According to DD-PBE0 on HSE06 geometries, a N_O center in sapphire (aluminum oxide) (charge +2, spin 1/2, about C1 symmetry) has a net unpaired spin on all aluminum atoms combined of 0.02 electrons, a net unpaired spin on all nitrogen atoms combined of 0.75 electrons and a net unpaired spin on all oxygen atoms combined of 0.23 electrons.